Calculated properties

With SCAN+rVV10, we obtain for a thin film exposing the (001) face of Pd₂Te (~12 Å thick, outermost Pd replaced by Pt) a work function of 5.06 eV.
With r²SCAN, we obtain for the (10-10) surface of Ti2Pt3Cu3 (space group R32) (4.0 Å film) a work function of 4.36 eV.
Calculations on a (100)-oriented Sc₂Cr₂CSi₂ surface (space group C2/m, #12) (film thickness 12.7 Å) with LDA yield a work function of 3.55 eV.
With r²SCAN, we obtain for the (100) surface of InAu3Sn (space group Pmmn) (5.5 Å film) a work function of 4.50 eV.
With HSE06, we obtain for a (110)-oriented HfAlC₂ surface (space group P4/mmm, #123) (film thickness 9.0 Å) a work function of 4.49 eV.
Calculations on antimony substituting for selenium (Sb_Se) in a sheet of WMoS₃Se (on 1 of 6 sublattice sites) with HSE06 (remark: doubtful: the cell isn't fully relaxed) yield a work function of 5.46 eV.
With LDA, we obtain for the (110) surface of NbPd2 (space group I4/mmm) (11.8 Å film) a work function of 5.03 eV.
With HISS, we obtain for a (0001)-oriented RhCu₃Ga₃ surface (space group P6₃/m, #176) (film thickness 8.2 Å) a work function of 4.74 eV.
Calculations on a (110)-oriented HfTi₂C₂N surface (space group I4mm, #107) (film thickness 6.6 Å) with HSE03+SOC yield a work function of 3.45 eV.
With r²SCAN-L, we obtain for a (112̄0)-oriented TaSnSe₂ surface (space group P6̄m2, #187) (film thickness 10.2 Å) a work function of 4.16 eV.
With r²SCAN, we obtain for the (100) surface of MoIr2 (space group Pnma) (4.8 Å film) a work function of 4.94 eV.
With PBEsol, we obtain for a (001)-oriented In₂VO₅ surface (space group Cmcm, #63) (film thickness 10.3 Å) a work function of 4.54 eV.
Calculations on a (110) film of SrSc4Zn5 (about 7 Å thick (on the ordered crystal's own axes), with Ba for the outermost Sr) with PBEsol yield a work function of 3.38 eV.
Calculations on a thin film exposing the (010) face of VCr (~10 Å thick ({110} of the parent cubic lattice), outermost Cr replaced by Mo) with PBEsol yield a work function of 4.96 eV.
Calculations on a (11-20) film of LaFe2Si (about 8 Å thick (on the ordered crystal's own axes), with Mn for the outermost Fe) with HSE12s (remark: doubtful) yield a work function of 3.67 eV.
Calculations on a (110)-oriented GaSnBi surface (space group I4mm, #107) (film thickness 12.2 Å) with PBEsol yield a work function of 4.05 eV.